Computed values

## monoclinic C10H10Cl4I2N2O2U (space group C2/m)
r2SCAN shifted to the HSE06 gap+SOC results
refractive index n at 43° from [100] (λ = 589 nm): 1.64
RI at 589 nm (along b): 1.83
589 nm refractive index for polarization 30° off the c-axis: 2.03

## orthorhombic PdRa2O3 (space group Immm)
r2SCAN shifted to the HSE06 gap results
refractive index n (λ → ∞): 2.21
ε_inf: 4.89
refractive index at 589 nm: 2.33
long-wavelength refractive-index anisotropy: 0.243
Δn(589 nm): 0.317
direct optical absorption onset E_onset at 1 μm⁻¹: 2.91 eV

## monoclinic WSr2BaO6 (space group P21/c)
DFT (r2SCAN) results
Bader volume averaged over Ba sites: 23.6 Å3
Bader volume averaged over Sr sites: 17.1 Å3
Bader volume averaged over W sites: 8.7 Å3
Bader volume averaged over O sites: 15.1 Å3

## CoPtSe4 (space group C2/m)
r2SCAN+rVV10 results
⟨q_Bader⟩(Co): 0.55 e
⟨q_Bader⟩(Pt): 0.13 e
⟨q_Bader⟩(Se): -0.17 e

## cubic AlIrRuV (space group F-43m), 99Ru Mössbauer parameters
DFT (r2SCAN) results
ruthenium isomer shift referenced to metallic ruthenium: -0.30 mm/s
nuclear quadrupole coupling constant of ruthenium: 0.00 mm/s

## triclinic SnK4Sb2F14 (space group P-1)
DFT (r2SCAN) results
Sb 5s electron count per atom (filled states): 1.6
normalized first moment of the occupied Sb 5s projected density of states about the VBM: -4.93 eV
Sb 5p electron count per atom (filled states): 1.2
normalized first moment of the occupied Sb 5p projected density of states about the VBM: -3.42 eV
F 2p electron count per atom (filled states): 5.7
normalized first moment of the occupied F 2p projected density of states about the VBM: -2.97 eV

## Pd4SnGe3 (space group Pm)
DFT (r2SCAN) results
Drude plasma frequency: 4.91 eV
root-mean-square Fermi velocity: 7.73 ×10⁵ m/s
product of resistivity and mean free path: 16.5 ×10⁻¹⁶ Ω m²
ωp,min: 4.35 eV
largest intraband plasma frequency: 5.23 eV
product of bulk resistivity and mean free path (ρ0λ) along the optimal axis: 13.7 ×10⁻¹⁶ Ω m²

## Co2RhPt9 (space group P4/mmm)
DFT (r2SCAN) results
total magnetic moment per atom: 0.00 Bohr magnetons per atom